First-principles data

HISS gives a complex of a Ga vacancy and added H near the a-SiO2/a-InGaZnO4 heterointerface (2.6 angstroms inside the InGaZnO4 (amorphous) from interface 1) (remark: one site in one model; not checked against measurements) a binding energy (positive if bound) relative to a free H atom (charge 0 before and after) of 5.43 eV.